formula & space group & system & theory & computed electronic band gap [eV] \\
\hline
SnSrK$_2$S$_4$ & I$\bar{4}$2m, tetragonal & -1.5% equibiaxial strain in (001) & HSE06 hybrid DFT & 3.46 \\